When Hf2Fe3Sn in P63/mmc is calculated with r2SCAN, the density of states within about 0.4 eV of the Fermi level is 0.573 states/eV per atom, the spin polarisation near the Fermi level is -7.73 % and the largest spin moment on one atom is 2.366 μB.
When TiMo3Se8 in P-6m2 is calculated with GFN1-xTB (tight binding) (remark: doubtful: it relaxed to a cell whose proportions differ from the given one's by over 8%), the density of states within about 0.4 eV of the Fermi level is 0.328 states/eV per atom.